Computed values

r2SCAN+D4 predicts that (C2NCl3)2(Cl2) (space group C2/m, #12) has a density of 1.69 g cm⁻³ and an energy relative to competing phases of 283 meV atom⁻¹.